{"formula": "beta-N₄Si₃", "case": "substitutional B impurity at the Si site paired with a substitutional P impurity at the Si site, charge +1, C1 symmetry, local vibrational mode: the highest of 2 found about its light atoms, in a phonon gap", "xc": "PBEsol at r2SCAN's lattice", "remark": "its lab check passed, but had no case like this; the defect has a further local mode, which wasn't calculated", "harmonic vibrational frequency (84-site supercell, single k-point) [cm^-1]": 809}
{"formula": "C", "sg": "Fd-3m", "case": "Ge on C's site next to N on C's site, charge -1, Cs symmetry, local vibrational mode: the only one", "xc": "r2SCAN", "harmonic vibrational frequency [cm^-1]": 1455, "harmonic wavenumber after ¹⁴N → ¹⁵N isotopic substitution at the defect N atom [cm^-1]": 1431}
{"formula": "hydroxylated α-cristobalite SiO₂(101) (single silanols, 4.9 OH/nm²)", "case": "band of the antisymmetric Si-O stretch of O bonded to two Si (one mode per cell) at the reacting site before the step O-SiMe3* + ZnEt2 → O-ZnEt* + SiMe3Et (earlier: SiMe3(NMe2) binds at O-H and loses NMe2 as HNMe2), 1.6 nm² surface cell", "xc": "PBEsol", "remark": "such values missed their lab check in r2SCAN+rVV10", "harmonic frequency [cm^-1]": 1055}
{"formula": "p(2×2) buckled-dimer reconstruction of clean Ge(100)", "case": "band of the C-C stretch of CH3 bonded to C (mixed with the N-C stretch of CH3 bonded to N; the 2nd highest in wavenumber of 3 such; 2 modes per cell) at the reacting site after the step Hf(NEtMe)4 → Hf(NEtMe)3* + NEtMe*, 1.3 nm² surface cell", "xc": "PBEsol", "remark": "another conformer than in r2SCAN+rVV10; the product may have lower forms", "intensity-weighted average harmonic wavenumber [cm^-1]": 1034}
{"formula": "GaP", "case": "substitutional N impurity at the P site paired with a substitutional O impurity at the P site, charge +1, Cs symmetry, local vibrational mode: the 2nd highest of 6", "xc": "HSE06 at r2SCAN's lattice", "harmonic vibrational frequency (64-site supercell, single k-point) [cm^-1]": 473}
{"formula": "hydroxylated α-Al2O3(0001), with 15.3 bridging OH per nm²", "case": "band of the O-H stretch of weakly hydrogen-bonded OH bonded to two Al (the higher in wavenumber of 2 such; one mode per cell) at the reacting site before the step O-SiMe3* + TiCl4 → O-TiCl3* + SiMe3Cl (earlier: SiMe3(NMe2) binds at O-H and loses NMe2 as HNMe2), 1.4 nm² cell", "xc": "PBEsol", "remark": "such values missed their lab check in r2SCAN+rVV10", "harmonic frequency [cm^-1]": 3744}
{"formula": "clean monoclinic HfO₂(1̄11) surface", "case": "band of the antisymmetric Hf-O stretch of O bonded to three Hf and Mo (one mode per cell) at the reacting site after the step MoCl5 → MoCl4* + Cl*, 1.3 nm² surface cell", "xc": "rev-vdW-DF2", "remark": "such values missed their lab check in r2SCAN+rVV10; the product may have lower forms; less sure, as it couples to atoms that were held", "harmonic frequency [cm^-1]": 567}
{"formula": "amorphous InGaZnO₄ surface carrying 6.9 × 10¹⁴ OH/cm²", "case": "band of the bend of OH bonded to Ga (2 modes per cell) at the reacting site before the step O-H* + O-SiH2(NHtBu)* → (O)2SiH2* + tBuNH2 (earlier: SiH2(NHtBu)2 binds at O-H and loses NHtBu as tBuNH2), 1.2 nm² surface cell", "xc": "rev-vdW-DF2", "remark": "such values missed their lab check in r2SCAN+rVV10; one small patch, and a learned potential made the glass", "intensity-weighted average harmonic wavenumber [cm^-1]": 812}
{"formula": "clean Ir(111)", "case": "gain peak (mostly the umbrella of CH3 bonded to Pt) in the infrared difference spectrum (after less before, reacting groups only, field normal to the surface, 20 cm-1 line width) of the step Pt(MeCp)Me3 → C9H15Pt* + H* (Pt(MeCp)Me3 dissociates at a C-H bond of the ring's methyl), 1.0 nm² surface cell", "xc": "r2SCAN+rVV10", "remark": "such values missed their lab check in r2SCAN+rVV10; the product may have lower forms", "harmonic frequency [cm^-1]": 1272}
{"formula": "hydroxylated (001) surface of monoclinic ZrO₂ with 7.5 bridging OH groups per nm²", "case": "band of the skeletal bend at Zr bonded to six O (mixed with the skeletal bend at Zr bonded to seven O; symmetric Hf-O stretch of O bonded to Hf and two Zr; one mode per cell) at the reacting site after the step O-H* + HfCl4 → O-HfCl3* + HCl, 1.1 nm² surface cell", "xc": "PBEsol", "remark": "such values missed their lab check in r2SCAN+rVV10; the product may have lower forms", "harmonic frequency [cm^-1]": 603}
{"formula": "clean Ru(0001)", "case": "gain peak (mostly the rock of CH3 bonded to N; the highest in wavenumber of 3 such) in the infrared difference spectrum (after less before, reacting groups only, field normal to the surface, 20 cm-1 line width) of the step Hf(NMe2)4 → Hf(NMe2)3* + NMe2*, 1.0 nm² surface cell", "xc": "r2SCAN+rVV10", "remark": "such values missed their lab check in r2SCAN+rVV10; the product may have lower forms", "harmonic frequency [cm^-1]": 1269}
{"formula": "clean Ta(110)", "case": "band of the bend of CH bonded to two C and two Ta (mixed with the skeletal bend at CH bonded to two C and two Ta; the 9th highest in wavenumber of 9 such; one mode per cell) at the reacting site after the step RuCp2 → Ru(C5H5)* + C5H5*, 1.2 nm² surface cell", "xc": "r2SCAN+rVV10", "remark": "such values missed their lab check in r2SCAN+rVV10; the product may have lower forms", "harmonic frequency [cm^-1]": 725}
{"formula": "β-Ga₂O₃", "case": "substitutional Li impurity at the Ga site paired with a substitutional Si impurity at the Ga site, charge 0, at a 4-fold site of Ga, C1 symmetry, local vibrational mode: the highest of 3, mainly a stretch of O-Si", "xc": "PBEsol at r2SCAN's lattice", "remark": "its lab check passed, but had no case like this", "harmonic vibrational frequency [cm^-1]": 957}
{"formula": "4H-CSi", "sg": "P6₃mc", "case": "substitutional Mg impurity at the Si site paired with a vacant C site, 4H polytype, charge 0, Cs symmetry, local vibrational mode: the highest of 3, mostly of atoms other than the defect's Mg, in a phonon gap", "xc": "HSE06 at r2SCAN's lattice", "remark": "its lab check passed, but had no case like this", "harmonic vibrational frequency [cm^-1]": 701}
{"formula": "AlN(101̄0) fully covered with Al–NH₂ and N–H groups (one adsorbate per top-layer Al or N)", "case": "band of the antisymmetric Hf-N stretch of NH2 bonded to Hf (mixed with the torsion of NH2 bonded to Al; wag of NH2 bonded to Al; one mode per cell) at the reacting site after the step N-H* + N-Hf(NH2)3* → (N)2Hf(NH2)2* + NH3 (earlier: HfCl4 binds at N-H and loses Cl as HCl, then NH3 replaces the grafted group's Cl with NH2, releasing HCl (three times)), 0.9 nm² surface cell", "xc": "r2SCAN+rVV10", "remark": "the product may have lower forms", "harmonic frequency [cm^-1]": 587}
{"formula": "GaN", "case": "substitutional Al impurity at the Ga site paired with a vacant Ga site, charge -3, C1 symmetry, local vibrational mode: the 4th highest of 5 found about its light atoms, in a phonon gap", "xc": "r2SCAN", "remark": "its lab check passed, but had no case like this", "harmonic vibrational frequency [cm^-1]": 393}